Simulation summary

SiBr2Cl2 (C2/c) was studied in r²SCAN+rVV10, where its electron mass (at 6° from [101]) equals 0.55 m_e, its electron mass (along b) equals 1.0 m_e and its electron mass (at 2° from [10−1]) equals 1.2 m_e.

thallium magnesium gold selenide (TlMgAuSe2) (P2/c) was studied in r²SCAN+rVV10, where its electron mass (along b) equals 0.32 m_e, its electron mass (at 4° from c) equals 0.36 m_e and its electron mass (at 4° from the normal to the bc plane) equals 0.87 m_e.

C6H18Cl2MnN18O4 (P3) was studied in r²SCAN+rVV10, where its electron mass (along c) equals 8.3 m_e.

β-Na2S2 was studied in r²SCAN, where its electron mass (in the ab plane) equals 0.77 m_e and its electron mass (along c) equals 0.38 m_e.

calcium molybdenum oxide (Ca2MoO4) (Pbca) was studied in r²SCAN+U, where its electron mass (along b) equals 5.6 m_e, its electron mass (along a) equals 6.0 m_e and its electron mass (along c) equals 29 m_e.

Within r²SCAN, LiBiP2O7 (P2_1) is found to have an electron mass (at 7° from the normal to the bc plane) of 1.6 m_e, an electron mass (along b) of 1.8 m_e and an electron mass (at 7° from c) of 3.5 m_e.

Sr2MgO2Cl2 (I4/mmm) was studied in r²SCAN, where its electron mass (in the ab plane) equals 0.46 m_e and its electron mass (along c) equals 0.74 m_e.

C24H14N2 (P2_1) was studied in r²SCAN+rVV10, where its electron mass (along b) equals 4.4 m_e and its electron mass (along a) equals 7.9 m_e.

C12H18O2S (C2) was studied in r²SCAN+rVV10, where its electron mass (along b) equals 2.5 m_e, its electron mass (at 32° from the normal to the bc plane) equals 3.3 m_e and its electron mass (at 15° from [10−1]) equals 13 m_e.

TlAlBr4 (P2/c) was studied in r²SCAN+rVV10, where its electron mass (at 7° from c) equals 5.3 m_e and its electron mass (across that direction) equals 0.79 m_e.

sodium strontium aluminum fluoride (NaSrAlF6) (Pna2_1) was studied in r²SCAN, where its electron mass (along a) equals 0.53 m_e, its electron mass (along b) equals 0.56 m_e and its electron mass (along c) equals 0.58 m_e.

smithsonite (ZnCO3) (R-3c) was studied in r²SCAN, where its electron mass (in the ab plane) equals 0.59 m_e and its electron mass (along c) equals 1.1 m_e.